Calculated properties

At the DFT (r2SCAN) level, the 24 Zn atoms in a-InZnO (In:Zn = 2:1) (no defects, quench #7) (remark: not checked against measurements; a learned potential made the glass) shows a standard deviation over atoms of the initial-state Zn 1s shift of 0.14 eV, a lowest initial-state Zn 1s binding-energy shift (relative to their mean) of -0.26 eV and a highest initial-state Zn 1s binding-energy shift (relative to their mean) of 0.26 eV.

According to r²SCAN+rVV10//rev-vdW-DF2, the reaction Ti(CH3)2(Cp)* → Ti(CH3)(Cp)* + CH3* on Si/Ti-terminated Ti5Si3(0001) (remark: the same calculation in rev-vdW-DF2 missed its lab check; run without spin, with rev-vdW-DF2's change with spin added; the program warned about an electronic state; the barrier may be far too high, as the path may not begin at the reactant's lowest pose) has an activation barrier from the adsorbed reactant of 0.49 eV.

According to r²SCAN with semicore states, a Zn atom (bonded to 5 O at 1.94 to 2.42 Å) in a-InGaZnO (In:Ga:Zn = 2:3:1) (no defects, quench #3) (remark: such values missed their lab check; a learned potential made the glass) has a quadrupole coupling C_Q of ⁶⁷Zn of 20.1 MHz.

According to CCSD(T)//ωB97X-D3(BJ), the gas-phase dissociative ionization of BF3(py) forming atomic F⁺ and the neutral pyridine adduct BF2(py) plus 2 e⁻ (py: pyridine) (remark: not checked against measurements) has a thermochemical threshold energy at 0 K of 23.16 eV.

According to hybrid DFT (HSE06), the Fe–F complex (Fe_Ga–F_O) in monoclinic gallium oxide (charge 0, spin 2, on the O site with 3 Ga at a mean 1.91 Å and the Ga site with 6 O at a mean 2.00 Å, about C1 symmetry, nucleus: O with 3 Ga at 1.86 to 2.01 Å and 1 Fe at 2.19 Å, 2.19 Å from the atom with the most spin, mean of 2 alike) has an isotropic ¹⁷O hyperfine coupling a of -9.23 MHz, an axial ¹⁷O hyperfine coupling b (A∥ = a + 2b) of -1.73 MHz, a net spin on the atom (in its Voronoi cell) of 0.042 electrons, a net s spin on the atom (in its PAW sphere) of 0.004 electrons and a net p spin on the atom (in its PAW sphere) of 0.025 electrons.

According to RPBE on rescaled rev-vdW-DF2 geometries, sulfur interstitial in the subsurface region of tetragonal WSi2(112) (Si-terminated) (most stable subsurface site at depths of 2.15 to 4.3 Å, 1.2 S per nm²) (remark: the same calculation in rev-vdW-DF2 missed its lab check on pure metals; metastable, as a structure with a displaced host atom lies over 1 eV lower) has an absorption energy (S taken from gaseous H2S minus H2, negative if exothermic) of 5.93 eV and an energy relative to S on the surface of 6.85 eV.

According to rev-vdW-DF2//r²SCAN+rVV10, the removal of one surface atom as CBr4(g) on diamond(100)-(2×1), with one H on each dimer atom, after replacing 4.0 H per nm² by Br (surface unit cell of 1.01 nm²) (remark: not checked against measurements; an upper bound) has a removal energy (at the easiest site found, with any ligands taken from the surface) of 12.96 eV.

At the LC-ωPBE-D3(BJ)/SMD//B3LYP-D4 level, the oxidation in water of the germanium–hydrogen bond of Ge(GeH3)(OH)2-H, a cluster representing germanium, by H2O2 (stepwise oxidation mechanism, 3 additional explicit waters, etchant concentration 1 mol/L) (remark: this method missed its lab check; ωB97M-V's barriers for Ge and SiGe are far above those from measured etch rates) shows a Gibbs energy barrier at 25 °C (largest rise from the reactants or any minimum reached first) of 168.1 kJ/mol and a log10 of the Eyring rate per bond in s⁻¹ (25 °C, 1 mol/L of etchant) of -16.7.